crystal; system; method; remark; transition level above valence band of 4H-SiC (0/-1) [eV]; transition level above valence band of 4H-SiC (-1/-2) [eV]
C on Si's site near the interface of nitrided SiO2 on the polar faces of 4H-SiC; in amorphous SiO2, 1.9 Å from interface 2 (nitrided SiO2 on C-face 4H-SiC(000-1)), site bonded to 4 O; HISS; "one site in one model; includes a wider rearrangement of the stack; its rebonding leaves an atom further out short of a bond; involves a charge that breaks a bond of the interface's own; not converged with the cell's size; the same calculation in HSE06 missed its lab check"; 2.24; 2.66